cubic CaLaMg₄ (#216) was studied in DFT-r2SCAN, where its B0 equals 34 GPa.
monoclinic SrLa₅Te₆ (#12) was studied in r²SCAN+rVV10, where its computed energy gap including spin-orbit interaction equals 0.00 eV.